crystal	space group	system	method	remark	result	observed
BaZn$_2$O$_3$	Immm	barium-on-zinc antisite defect, Δμ at the growth limit of lowest defect ΔH$_f$	r²SCAN with HSE06 band edges	further charges may be stable	formation energy with Fermi level in mid gap 2.89 eV	-
Mg$_4$IrCu$_2$	R$\bar{3}$m	iridium-193 Mössbauer spectra	r²SCAN	-	quadrupole splitting (Ir) -0.76 mm/s; field gradient Vzz (Ir) -4.95 ×10²¹ V/m²; field gradient's asymmetry (Ir) 0.00	-
Cd2(SO4)(OH)2	C2/c	Cl on O's site, site 8f at 0.18 0.13 0.8, in the growth that favours it most	r²SCAN with HSE06 band edges	-	formation energy with Fermi level in mid gap 0.85 eV	-
Li3CeNp2S6	C2/m	-	r²SCAN	-	mean Bader basin volume (Li) 4.1 Å³; mean Bader basin volume (Ce) 20.0 Å³; mean Bader basin volume (Np) 20.6 Å³; mean Bader basin volume (S) 31.7 Å³	-
BaSrZn$_2$	Pmc2$_1$	-	r²SCAN	-	resistivity times mean free path along worst axis 174 ×10⁻¹⁶ Ω m²	-
Sc$_7$CCl$_{12}$	R3	-	HSE	-	calculated band gap 0.26 eV	-
BaHfSi3O9	P-6c2	Nb on Hf's site	r²SCAN with HSE06 band edges	-	classical barrier to nonradiative capture (hole capture at charge 0) 2.14 eV	-
BaSrSn	Pnma	free holes	HSE06 + SOC	-	Seebeck coefficient at 300 K (doping 1e+21 per cm³) 8 μV/K	-
MnFeCo$_2$Ga$_4$	C2/m	-	r²SCAN + SOC	-	orbital moments (spins along b, Mn) 0.020 μB; orbital moments (spins along [−0.02 0 1], Mn) 0.016 μB; orbital moments (spins along [−0.02 0 1], Fe) 0.067 μB; orbital moments (spins along [−0.02 0 1], Co) 0.079 μB	-
Co4PdPt4	I4/mmm	-	r²SCAN + SOC	-	magnetic anisotropy constant 2.95 MJ/m³; magnetic anisotropy energy 0.56 meV per magnetic atom; magnetic anisotropy field 8.1 T; magnetic hardness parameter 2.11; bound on the energy product 166 kJ/m³	-
monoclinic potassium hexachlorostannate	-	electrons in the conduction band	r²SCAN + SOC	-	Seebeck coefficient at 600 K (doping 1e+21 per cm³) -44 μV/K	-
Fe$_3$Ni$_2$	Immm	-	r²SCAN + SOC	-	magnetic anisotropy constant 0.061 MJ/m³; magnetic anisotropy energy 0.0044 meV per magnetic atom; magnetic anisotropy field 0.074 T; magnetic hardness parameter 0.13; bound on the energy product 118 kJ/m³	Ni0.4Fe0.6 (alloy, Fm-3m): magnetic anisotropy constant = 0.001 MJ/m³ (single crystal, 298 K, nominal composition)